DFT results

the F impurity in a Σ3 [1-10](112) symmetric tilt boundary of FCC Al (solute concentration per unit boundary area: 1.28 nm⁻²) was studied in r²SCAN (remark: this method missed its lab check), where its segregation energy at the most stable site, relative to the most stable site in bulk Al (negative = bound) equals -0.53 eV.